Relaxed structures from a DFT study of these cases:
- C on O's site with added H near the interface of amorphous HfO2 on amorphous In3GaZn2O8
- C on O's site near the interface of amorphous HfO2 on amorphous In3GaZn2O8

They can include metastable forms and reference structures, such as a clean host or a free molecule. Learned potentials proposed many of the starting structures, and made any amorphous part.

A periodic cell (CGa10HHf40In30O159Zn20, charge +5), relaxed in HSE06:
261
Lattice="11 0 0 0 11 0 0 0 26.6804" pbc="T T T"
In 1.737 9.228 0.276
O 4.379 5.761 0.367
O 5.083 10.989 0.533
Ga 0.848 4.06 0.735
O 3.493 8.272 0.761
In 9.666 1.8 0.929
O 10.52 5.37 0.906
Zn 5.071 1.852 1.086
O 0.433 7.763 1.141
O 7.036 5.296 1.438
Zn 6.931 7.389 1.439
O 7.448 9.647 1.488
O 8.886 7.341 1.631
In 9.644 9.387 1.783
In 1.913 0.927 1.943
O 0.614 2.584 1.905
O 0.729 10.191 1.919
O 1.966 5.053 1.951
In 4.868 9.51 1.984
In 3.674 6.525 2.129
Zn 7.223 0.403 2.269
In 8.909 5.233 2.321
O 9.258 0.397 2.449
O 3.576 2.132 2.433
Zn 5.898 4.128 2.417
Ga 0.757 6.431 2.406
O 6.424 2.272 2.5
O 9.191 3.188 2.779
O 5.401 7.62 2.788
O 3.138 10.404 2.968
Zn 3.022 3.801 3.218
O 2.126 7.302 3.354
O 4.603 5.037 3.501
O 5.787 10.693 3.581
O 10.53 5.879 3.651
In 1.575 9.223 3.703
Zn 4.246 0.864 3.841
Zn 7.752 2.437 3.903
O 10.313 9.106 3.917
In 0.015 3.376 3.959
O 7.944 5.622 4.243
O 0.71 1.291 4.28
In 9.977 0.153 4.446
In 5.816 6.591 4.64
In 9.264 7.373 4.574
O 1.866 3.953 4.744
O 8.035 0.675 4.878
O 7.326 8.084 4.912
In 6.664 9.923 5.311
O 3.547 1.32 5.548
O 7.077 3.096 5.637
O 9.823 3.633 5.67
Ga 8.119 4.634 5.822
O 3.89 6.987 5.788
O 1.905 9.403 5.807
In 2.671 5.304 6.048
In 1.579 1.042 6.183
O 6.367 5.509 6.331
O 10.625 0.102 6.514
O 10.063 7.751 6.464
O 4.834 9.726 6.525
Ga 3.389 8.551 6.6
In 7.705 1.43 6.813
Zn 5.488 3.623 6.791
Zn 0.211 9.231 6.813
Ga 4.36 0.469 6.957
O 7.527 10.374 7.175
O 3.766 4.243 7.439
O 1.08 5.551 7.351
O 5.688 1.585 7.475
In 10.734 3.973 7.543
O 8.851 5.184 7.544
O 0.842 2.213 7.894
Ga 9.329 6.95 7.879
O 2.833 0.36 7.972
Zn 6.439 6.149 8.091
O 8.946 2.207 8.239
O 2.927 8.208 8.439
In 10.358 0.682 8.607
O 7.744 7.531 8.563
O 6.257 3.981 8.659
O 0.387 9.78 8.747
Zn 1.575 6.703 8.772
In 7.187 9.489 8.979
Zn 2.307 2.055 9.155
O 10.597 7.119 9.318
Zn 5.815 1.904 9.43
In 8.16 3.896 9.389
In 4.258 4.561 9.453
In 2.359 9.997 9.542
O 10.236 4.351 9.707
O 5.469 6.252 9.767
O 9.023 10.177 9.785
O 4.043 2.547 9.912
O 6.34 0.118 10.074
Ga 10.363 8.883 10.139
O 2.742 6.061 10.242
In 4.172 7.644 10.503
O 2.061 0.727 10.65
O 10.279 1.234 10.735
O 7.337 2.503 10.733
Ga 9.894 6.069 10.797
O 6.24 8.678 10.783
O 8.183 5.363 10.953
O 3.804 9.575 11.024
O 1.679 3.271 11.105
In 8.281 0.687 11.171
O 0.899 9.116 11.233
O 9.223 7.86 11.342
In 10.686 3.195 11.406
In 7.014 6.907 11.427
Ga 5.496 10.319 11.573
Zn 0.629 0.189 11.835
In 3.297 2.017 11.888
In 2.092 5.101 12.008
O 3.984 4.125 12.123
O 10.978 5.477 12.164
Zn 6.417 2.926 12.327
O 5.285 1.246 12.45
O 5.047 6.84 12.483
O 7.426 10.517 12.69
C 9.317 3.075 13.121
In 8.866 8.918 13.131
O 8.491 2.112 13.193
In 0.952 8.551 13.203
O 10.381 10.363 13.165
Ga 4.843 5.203 13.296
O 2.178 0.887 13.412
O 2.049 6.64 13.504
O 5.029 9.947 13.525
O 6.327 4.208 13.692
O 7.443 7.527 13.688
Zn 5.608 8.116 13.902
O 1.362 3.922 14.014
O 9.383 3.973 14.005
O 10.353 7.57 14.02
Hf 6.255 0.439 14.301
Hf 0.005 5.672 14.316
Zn 3.305 10.387 14.301
H 2.109 4.09 14.608
Zn 9.765 0.401 14.79
O 2.2 8.843 14.836
O 4.146 5.26 15.011
O 5.109 1.95 15.103
Hf 1.367 1.508 15.169
O 7.994 0.151 15.374
Zn 8.018 6.676 15.387
Hf 3.018 6.96 15.41
O 10.513 2.172 15.488
O 4.793 7.989 15.624
Hf 5.806 3.874 15.734
O 0.4 10.764 15.651
O 9.626 5.606 15.765
O 1.295 5.981 15.944
O 2.842 0.114 16.13
O 5.651 10.729 16.132
O 7.502 2.703 16.218
O 2.496 2.67 16.276
Hf 9.319 3.659 16.422
O 6.754 5.484 16.357
Hf 4.366 1.265 16.936
O 7.651 7.939 16.905
Hf 1.391 9.595 16.877
Hf 5.78 8.881 17.184
Hf 7.788 0.854 17.31
O 2.517 7.798 17.327
O 4.824 3.327 17.368
O 10.805 8.224 17.396
O 0.123 4.092 17.577
O 9.441 10.667 17.712
Hf 0.779 6.467 17.898
O 9.256 2.083 18.125
Hf 1.978 3.34 18.055
O 8.61 4.603 18.081
O 5.994 1.221 18.337
Hf 7.066 5.963 18.334
Hf 8.996 8.763 18.323
O 5.322 7.377 18.422
O 7.176 9.959 18.446
O 4.427 9.883 18.454
O 1.314 10.617 18.555
O 3.363 1.892 18.706
O 2.218 5.182 18.794
O 0.865 2.067 19.106
Hf 10.466 0.525 19.284
Hf 9.995 3.671 19.436
O 5.976 4.814 19.369
O 8.324 7.163 19.446
Hf 5.284 2.986 19.517
O 10.664 5.846 19.521
Hf 3.669 8.114 19.483
O 1.507 7.647 19.706
O 10.032 9.427 19.962
Hf 5.889 10.655 20.03
Hf 2.507 0.65 20.144
O 6.869 2.443 20.524
O 4.53 0.997 20.726
O 9.804 1.932 20.663
O 8.66 4.52 20.668
O 3.608 6.538 20.732
Hf 1.521 5.739 20.771
O 2.699 9.673 20.763
O 5.051 8.996 20.884
O 0.613 0.159 21.027
O 0.482 3.952 20.994
O 4.307 3.664 21.182
Hf 9.274 6.341 21.161
Hf 0.686 9.046 21.226
O 7.35 10.59 21.316
O 2.289 1.9 21.732
O 0.112 6.952 21.873
Hf 7.51 3.491 22.039
Hf 0.289 2.108 22.112
O 8.032 7.602 22.095
Hf 4.414 5.465 22.302
O 6.421 5.197 22.417
O 2.253 5.591 22.619
Hf 3.892 9.107 22.643
Hf 4.165 2.123 22.691
Hf 8.206 9.515 22.674
O 1.955 8.531 22.835
O 10.223 9.372 22.789
O 8.87 5.329 23.047
O 4.223 0.001 23.124
O 6.216 2.337 23.247
O 8.943 2.591 23.257
O 4.802 7.357 23.29
O 0.591 0.659 23.717
O 4.058 4.013 23.676
O 0.457 3.233 23.806
Hf 7.276 6.578 23.828
Hf 1.378 6.859 23.906
O 8.634 10.896 24.241
O 7.288 8.633 24.27
Hf 9.747 4.193 24.55
O 3.221 1.781 24.564
Hf 7.555 1.676 24.677
Hf 10.52 10.227 24.702
O 6.153 0.18 24.942
O 10.944 5.892 24.921
O 3.743 9.174 24.864
O 5.769 5.796 25.016
O 2.829 6.295 25.106
Hf 4.146 0.088 25.281
Hf 1.196 1.877 25.259
O 0.601 8.484 25.262
O 8.048 3.499 25.447
O 8.439 6.237 25.483
Hf 3.87 4.332 25.645
Hf 4.519 7.381 25.635
Hf 7.306 9.882 26.093
O 10.877 0.54 26.195
O 10.611 3.1 26.191
O 9.31 9.131 26.229
O 2.182 3.482 26.281
Zn 6.785 4.667 26.311
O 5.29 3.182 26.421
Hf 10.046 7.093 26.38
O 2.405 0.276 26.524
O 7.969 0.951 26.628
O 6.07 8.288 26.576

A periodic cell (CGa10HHf40In30O159Zn20, charge +5), relaxed in HSE06:
261
Lattice="11 0 0 0 11 0 0 0 26.6804" pbc="T T T"
In 1.745 9.229 0.276
O 4.387 5.765 0.364
O 5.086 10.995 0.54
Ga 0.856 4.06 0.738
O 3.5 8.274 0.761
In 9.674 1.801 0.932
O 10.525 5.368 0.907
Zn 5.068 1.858 1.091
O 0.445 7.76 1.143
O 7.043 5.302 1.437
Zn 6.941 7.394 1.439
O 7.453 9.645 1.487
O 8.897 7.345 1.648
In 9.65 9.391 1.784
In 1.916 0.927 1.948
O 0.621 2.585 1.909
O 1.975 5.058 1.946
O 0.733 10.191 1.918
In 4.871 9.513 1.985
In 3.678 6.528 2.125
Zn 7.223 0.407 2.252
In 8.914 5.23 2.318
O 9.26 0.399 2.45
O 3.579 2.129 2.438
Zn 5.903 4.133 2.41
Ga 0.763 6.429 2.41
O 6.431 2.277 2.492
O 9.195 3.186 2.778
O 5.405 7.622 2.784
O 3.139 10.401 2.971
Zn 3.026 3.802 3.211
O 2.132 7.299 3.362
O 4.606 5.04 3.496
O 5.786 10.699 3.578
O 10.536 5.875 3.652
In 1.576 9.222 3.705
Zn 4.24 0.86 3.85
Zn 7.753 2.431 3.897
O 10.32 9.111 3.918
In 0.014 3.375 3.962
O 7.949 5.623 4.237
O 0.712 1.293 4.289
In 9.977 0.157 4.446
In 5.817 6.594 4.633
In 9.262 7.377 4.556
O 1.865 3.959 4.729
O 8.033 0.674 4.876
O 7.326 8.088 4.904
In 6.658 9.924 5.308
O 3.537 1.315 5.555
O 7.075 3.096 5.628
O 9.823 3.631 5.675
Ga 8.121 4.632 5.813
O 3.888 6.995 5.787
O 1.902 9.407 5.812
In 2.654 5.322 6.021
In 1.572 1.044 6.198
O 6.369 5.514 6.317
O 10.059 7.75 6.449
O 10.615 0.105 6.514
O 4.828 9.733 6.534
Ga 3.387 8.557 6.602
In 7.694 1.429 6.809
Zn 5.484 3.627 6.76
Zn 0.2 9.234 6.803
Ga 4.348 0.475 6.97
O 7.514 10.375 7.173
O 1.077 5.54 7.348
O 3.759 4.247 7.392
O 5.679 1.595 7.475
O 8.846 5.179 7.541
In 10.723 3.969 7.559
O 0.823 2.207 7.91
Ga 9.312 6.949 7.856
O 2.828 0.377 7.997
Zn 6.428 6.143 8.084
O 8.933 2.204 8.235
O 2.922 8.207 8.442
O 7.728 7.529 8.54
In 10.337 0.681 8.609
O 6.24 4.006 8.633
O 0.383 9.788 8.736
Zn 1.56 6.71 8.758
In 7.165 9.479 8.972
Zn 2.237 2.074 9.227
O 10.582 7.103 9.291
Zn 5.781 1.904 9.425
In 8.142 3.898 9.371
In 4.236 4.576 9.391
In 2.36 9.995 9.543
O 10.209 4.328 9.737
O 5.445 6.255 9.764
O 9.013 10.175 9.761
O 4.017 2.58 9.918
O 6.31 0.106 10.06
Ga 10.352 8.866 10.099
O 2.724 6.047 10.227
In 4.149 7.643 10.509
O 2.058 0.7 10.692
O 7.306 2.506 10.691
O 10.244 1.234 10.768
Ga 9.864 6.056 10.777
O 6.227 8.672 10.788
O 8.148 5.356 10.949
In 8.234 0.688 11.131
O 1.612 3.226 11.097
O 3.793 9.57 11.052
O 0.897 9.068 11.188
O 9.202 7.851 11.294
In 6.973 6.89 11.433
In 10.614 3.202 11.51
Ga 5.488 10.319 11.59
Zn 0.588 0.138 11.789
In 3.325 2.019 11.892
In 2.033 5.068 11.964
O 3.888 4.118 12.21
O 10.939 5.47 12.154
Zn 6.411 2.956 12.298
O 5.33 1.254 12.421
O 4.998 6.861 12.492
O 7.459 10.489 12.661
In 8.872 8.88 13.083
O 8.296 2.096 13.212
C 9.147 3.052 13.184
In 0.957 8.464 13.15
O 10.468 10.272 13.178
Ga 4.78 5.23 13.316
O 2.308 0.988 13.473
O 2.025 6.549 13.523
O 5.071 10.015 13.574
O 6.268 4.225 13.664
O 7.417 7.523 13.667
Zn 5.594 8.161 13.893
O 1.002 3.767 13.973
O 10.335 7.53 13.982
O 9.203 3.943 14.064
Hf 6.36 0.498 14.278
Hf 0.05 5.604 14.345
Zn 3.299 10.464 14.353
O 2.182 8.844 14.77
Zn 9.908 0.082 14.886
Hf 1.302 2.02 14.871
O 5.085 1.938 15.087
O 4.232 5.341 15.083
O 8.113 0.088 15.319
Zn 8.057 6.716 15.342
Hf 3.017 6.997 15.427
O 0.64 0.103 15.623
O 4.803 8.043 15.629
O 10.319 2.232 15.68
Hf 5.749 3.849 15.705
O 9.661 5.667 15.789
O 1.335 5.969 15.972
O 7.411 2.611 16.217
O 5.879 10.825 16.198
O 2.51 2.513 16.269
O 7.027 5.274 16.336
O 3.15 10.796 16.303
H 10.393 1.762 16.528
Hf 9.05 3.848 16.505
Hf 1.482 9.73 16.823
O 7.625 7.901 16.91
Hf 4.401 1.236 16.951
Hf 5.783 8.923 17.182
Hf 7.769 0.794 17.274
O 2.529 7.85 17.32
O 4.789 3.359 17.362
O 10.813 8.24 17.363
O 0.086 4.06 17.553
O 9.504 10.654 17.642
Hf 0.804 6.525 17.896
Hf 1.959 3.332 18.015
O 9.232 2.059 18.129
O 8.596 4.623 18.23
Hf 7.038 6.016 18.322
Hf 9.032 8.754 18.304
O 5.999 1.233 18.372
O 5.332 7.373 18.394
O 4.513 9.877 18.514
O 7.231 9.962 18.457
O 1.327 10.636 18.561
O 3.361 1.902 18.708
O 2.219 5.156 18.783
O 0.853 2.079 19.101
Hf 10.467 0.506 19.293
Hf 10.046 3.642 19.45
O 5.979 4.837 19.355
O 8.332 7.154 19.434
Hf 5.28 3.007 19.514
O 10.693 5.849 19.517
Hf 3.694 8.125 19.5
O 1.535 7.649 19.705
O 10.041 9.427 19.945
Hf 5.914 10.676 20.047
Hf 2.52 0.659 20.15
O 6.86 2.468 20.535
O 4.538 1.002 20.738
O 9.821 1.911 20.672
O 8.737 4.484 20.731
O 3.634 6.535 20.722
Hf 1.542 5.724 20.757
O 2.718 9.677 20.762
O 5.077 9 20.912
O 0.625 0.15 21.028
O 0.513 3.939 21.002
O 4.31 3.672 21.185
Hf 9.293 6.331 21.157
Hf 0.707 9.041 21.229
O 7.384 10.604 21.325
O 2.297 1.896 21.743
O 0.128 6.949 21.867
Hf 7.519 3.493 22.049
Hf 0.298 2.099 22.126
O 8.05 7.599 22.089
Hf 4.427 5.471 22.308
O 6.437 5.203 22.412
O 2.269 5.597 22.611
Hf 4.177 2.128 22.696
Hf 3.907 9.115 22.652
Hf 8.225 9.51 22.672
O 1.968 8.533 22.833
O 10.242 9.372 22.785
O 4.237 0.009 23.133
O 8.884 5.345 23.073
O 6.226 2.335 23.261
O 8.959 2.588 23.265
O 4.806 7.361 23.298
O 0.607 0.656 23.724
O 4.07 4.017 23.678
O 0.471 3.232 23.813
Hf 7.294 6.579 23.832
Hf 1.386 6.856 23.901
O 8.648 10.892 24.245
O 7.305 8.631 24.269
O 3.234 1.787 24.571
Hf 9.76 4.189 24.554
Hf 7.568 1.673 24.683
Hf 10.532 10.225 24.706
O 6.165 0.175 24.948
O 10.955 5.892 24.924
O 3.751 9.179 24.869
O 5.78 5.795 25.011
O 2.837 6.294 25.102
Hf 4.158 0.093 25.287
Hf 1.21 1.875 25.268
O 0.613 8.483 25.26
O 8.06 3.498 25.453
O 8.443 6.246 25.503
Hf 3.878 4.331 25.647
Hf 4.528 7.381 25.631
Hf 7.32 9.876 26.09
O 10.885 0.539 26.198
O 10.623 3.098 26.196
O 9.324 9.13 26.233
O 2.192 3.482 26.287
Zn 6.797 4.671 26.309
O 5.299 3.186 26.427
Hf 10.059 7.091 26.383
O 2.412 0.279 26.527
O 7.978 0.948 26.634
O 6.079 8.288 26.571

A periodic cell (CGa10HHf40In30O159Zn20, charge +4, net moment 1 μB), relaxed in HSE06:
261
Lattice="11 0 0 0 11 0 0 0 26.6804" pbc="T T T"
O 4.338 5.794 0.342
In 1.702 9.248 0.255
O 5.035 0.04 0.531
Ga 0.823 4.081 0.745
O 3.457 8.297 0.734
In 9.643 1.822 0.928
O 10.498 5.392 0.899
Zn 5.023 1.896 1.095
O 0.405 7.783 1.123
O 7.019 5.336 1.418
Zn 6.903 7.419 1.42
O 7.42 9.663 1.466
O 8.859 7.361 1.585
In 9.615 9.394 1.772
In 1.891 0.941 1.947
O 0.605 2.598 1.912
O 1.939 5.086 1.939
In 4.83 9.539 1.95
O 0.703 10.208 1.899
In 3.64 6.556 2.111
Zn 7.214 0.456 2.186
In 8.89 5.269 2.319
O 9.252 0.403 2.426
O 3.548 2.156 2.447
O 6.425 2.319 2.446
Zn 5.88 4.162 2.378
Ga 0.724 6.459 2.401
O 9.187 3.218 2.738
O 5.367 7.656 2.755
O 3.111 10.425 2.96
Zn 3.001 3.84 3.211
O 2.096 7.34 3.322
O 4.585 5.062 3.446
O 5.753 10.755 3.502
O 10.492 5.94 3.648
In 1.528 9.249 3.676
Zn 4.201 0.886 3.853
Zn 7.738 2.498 3.858
O 10.273 9.101 3.894
In 0.005 3.34 3.963
O 7.912 5.632 4.228
O 0.707 1.258 4.293
In 9.954 0.138 4.446
In 5.771 6.603 4.604
In 9.231 7.389 4.609
O 1.836 3.99 4.713
O 8.017 0.74 4.783
O 7.287 8.104 4.841
In 6.624 9.95 5.18
O 3.568 1.278 5.597
O 6.992 3.142 5.596
O 9.762 3.609 5.62
O 3.844 6.974 5.676
Ga 8.067 4.662 5.819
O 1.875 9.448 5.76
In 2.615 5.306 6.082
In 1.605 0.879 6.187
O 6.339 5.579 6.31
O 9.913 7.787 6.539
Ga 3.361 8.528 6.525
O 4.856 9.686 6.49
O 10.629 10.972 6.486
In 7.691 1.479 6.715
Zn 5.458 3.626 6.808
Zn 0.259 9.11 6.915
Ga 4.396 0.427 7.006
O 7.595 10.399 6.971
O 3.77 4.277 7.429
O 1.013 5.454 7.361
O 5.724 1.568 7.516
In 10.695 3.851 7.518
O 8.802 5.139 7.53
O 0.881 2.095 7.867
Ga 9.243 6.879 7.937
O 2.881 0.198 8.01
O 8.995 2.22 8.075
Zn 6.149 6.152 8.081
O 2.718 8.083 8.204
In 10.344 0.586 8.505
O 6.183 4.16 8.669
O 7.585 7.473 8.678
In 7.23 9.499 8.706
Zn 1.516 6.603 8.845
O 0.407 9.733 8.844
Zn 2.285 1.814 9.215
In 8.098 3.806 9.344
O 10.527 6.998 9.278
Zn 5.813 1.76 9.514
In 4.211 4.471 9.489
In 2.461 9.716 9.549
O 10.203 4.24 9.674
O 9.005 10.035 9.664
O 4.048 2.413 9.844
O 5.225 6.488 9.794
O 6.238 10.822 9.932
O 2.627 5.681 10.268
Ga 10.503 8.786 10.267
O 10.207 1.235 10.49
O 7.345 2.347 10.574
O 2.161 0.427 10.727
O 8.105 5.322 10.836
Ga 9.878 5.921 10.778
In 8.211 0.561 10.906
In 6.988 7.013 10.901
O 1.41 8.208 10.855
O 4.029 9.219 10.962
O 1.787 3.01 11.112
In 3.732 7.227 11.164
In 10.767 3.065 11.292
O 9.276 7.657 11.299
Ga 5.475 10.155 11.589
O 6.906 8.927 11.687
Zn 0.567 0.377 11.795
In 3.504 1.845 11.851
O 4.13 4.004 12.118
O 10.635 9.719 12.145
In 2.123 4.76 12.181
O 10.86 5.108 12.16
O 5.334 0.913 12.332
H 8.13 3.949 12.47
O 5.49 6.679 12.534
O 7.975 0.166 12.932
In 1.093 8.29 12.895
In 8.793 8.968 12.875
O 10.729 1.76 12.989
O 2.651 6.638 13.097
Ga 5.146 5.009 13.194
O 2.485 0.962 13.508
C 7.955 3.875 13.544
O 5.15 9.871 13.691
O 10.6 7.298 13.847
Zn 8.998 1.717 13.864
O 6.661 4.014 13.88
Zn 5.881 8.054 13.938
O 1.25 3.893 13.975
Hf 6.237 0.495 14.237
O 7.748 8.06 14.319
Zn 3.296 10.359 14.301
O 8.845 4.442 14.355
Hf 10.889 5.46 14.358
Hf 1.122 1.971 14.623
O 2.214 8.723 14.608
O 4.401 5.231 14.888
O 5.109 1.987 15.138
Hf 3.113 6.959 15.26
O 8.078 0.57 15.372
O 0.63 10.873 15.388
O 10.219 2.36 15.509
Zn 8.267 6.819 15.617
O 4.857 7.933 15.645
O 1.416 5.902 15.719
Zn 9.942 0.354 15.907
Hf 5.669 3.922 15.931
O 9.874 5.785 16.134
O 2.327 2.267 16.219
O 5.875 10.822 16.228
O 3.166 10.612 16.279
O 6.941 5.424 16.408
O 7.311 2.793 16.492
Hf 9.098 3.817 16.591
Hf 1.463 9.614 16.775
Hf 4.239 1.177 16.887
O 7.576 7.925 17.13
O 2.417 7.765 17.169
Hf 5.74 8.924 17.194
Hf 7.599 0.917 17.381
O 4.432 3.437 17.374
O 10.724 8.218 17.386
O 0.089 4.062 17.532
Hf 0.62 6.343 17.616
O 9.406 10.687 17.638
Hf 1.996 3.284 17.898
O 9.194 2.091 18.175
O 8.608 4.683 18.277
O 5.826 1.284 18.353
Hf 7.027 6.055 18.381
O 5.288 7.394 18.443
Hf 9 8.769 18.398
O 4.457 9.874 18.532
O 7.177 10.049 18.537
O 1.246 10.638 18.475
O 3.294 1.83 18.68
O 2.122 5.177 18.653
O 0.844 2.127 19.108
O 5.912 4.78 19.238
Hf 10.45 0.568 19.282
Hf 5.171 2.995 19.523
Hf 10.069 3.684 19.477
O 10.682 5.866 19.478
O 8.331 7.184 19.528
Hf 3.653 8.14 19.52
O 1.543 7.736 19.762
O 9.989 9.525 19.984
Hf 5.841 10.678 20.079
Hf 2.463 0.68 20.153
O 6.79 2.467 20.512
Hf 1.528 5.785 20.64
O 4.479 1.038 20.748
O 9.801 1.946 20.688
O 8.712 4.484 20.744
O 3.631 6.49 20.654
O 2.696 9.735 20.789
O 5.028 8.999 20.937
O 0.595 0.189 21.011
O 0.478 3.992 21.028
O 4.257 3.692 21.186
Hf 9.29 6.326 21.185
Hf 0.69 9.067 21.219
O 7.287 10.623 21.384
O 2.262 1.928 21.749
O 0.103 6.984 21.849
Hf 7.47 3.493 22.024
Hf 0.275 2.143 22.129
O 8.039 7.602 22.109
Hf 4.371 5.501 22.303
O 6.394 5.215 22.384
O 2.231 5.642 22.54
Hf 4.131 2.154 22.701
Hf 3.859 9.155 22.673
Hf 8.19 9.52 22.679
O 1.928 8.568 22.841
O 10.208 9.394 22.788
O 4.2 0.047 23.14
O 8.844 5.349 23.078
O 6.182 2.359 23.263
O 8.905 2.607 23.268
O 4.75 7.385 23.286
O 0.58 0.682 23.719
O 4.017 4.043 23.669
O 0.428 3.258 23.825
Hf 7.262 6.583 23.821
Hf 1.341 6.859 23.853
O 8.609 10.905 24.247
O 7.266 8.636 24.266
O 3.199 1.821 24.58
Hf 9.713 4.208 24.564
Hf 7.528 1.69 24.679
Hf 10.503 10.241 24.691
O 6.131 0.189 24.942
O 10.919 5.908 24.904
O 3.715 9.212 24.867
O 5.739 5.814 24.995
O 2.799 6.306 25.06
O 0.579 8.499 25.242
Hf 4.123 0.127 25.292
Hf 1.169 1.894 25.273
O 8.024 3.503 25.471
O 8.412 6.241 25.487
Hf 3.831 4.353 25.636
Hf 4.482 7.4 25.613
Hf 7.295 9.887 26.073
O 10.845 0.558 26.189
O 10.589 3.117 26.203
O 9.293 9.145 26.208
O 2.154 3.503 26.289
Zn 6.759 4.694 26.299
O 5.257 3.214 26.417
Hf 10.027 7.11 26.365
O 2.37 0.304 26.519
O 7.939 0.961 26.634
O 6.03 8.317 26.555
